Simulation summary

| Crystal | System | Method | Remark | Most stable defect charge state with the Fermi energy at the amorphous InGa<sub>3</sub>Zn<sub>2</sub>O<sub>8</sub> valence-band edge [e] | Most stable charge state when E<sub>F</sub> lies at the CBM of a-InGa<sub>3</sub>Zn<sub>2</sub>O<sub>8</sub> [e] |
|---|---|---|---|---|---|
| Ga interstitial near the amorphous Al<sub>2</sub>O<sub>3</sub>/amorphous InGa<sub>3</sub>Zn<sub>2</sub>O<sub>8</sub> interface | 1.8 Å into amorphous InGa<sub>3</sub>Zn<sub>2</sub>O<sub>8</sub> from interface 1, bonded to 4 O at charge +3 and to 3 O + 1 Zn at charge +1 | TASK | one site in one model; shallow levels aren't counted; includes a wider rearrangement of the stack; its depth differs with its charge | 3 | 1 |
| O interstitial near the amorphous HfO<sub>2</sub>/amorphous InGa<sub>3</sub>Zn<sub>2</sub>O<sub>8</sub> interface | 0.7 Å from interface 1 in a-HfO<sub>2</sub>, bonded to 2 O for q = +2 and to 2 Hf + 2 Zn for q = -2 | HSE06 | one site in one model; shallow levels aren't counted; includes a wider rearrangement of the stack | 2 | -2 |